Q: What does r²SCAN+rVV10 give for the reaction Ge-O + HCl → Ge-Cl + H-O of one molecule with one Ge-O bond in a-GeO2 (transition state of the reaction at one 1.75 Å bond chosen for a low-energy saddle point, where the Ge under attack has 4 O neighbours and the leaving O has 2 Ge, its other bond lying at 128° to this one) (remark: a learned potential made the glass; other bonds change too; the highest of 2 saddles; a higher saddle may lie on the way)?
A: The distance of the departing oxygen atom from the attacked germanium atom is 2.01 Å, the distance between the attacked Ge and the Cl of the molecule is 2.28 Å, the distance between the Cl of the molecule and the transferred H is 2.53 Å and the distance between the leaving O and the transferred H is 0.99 Å.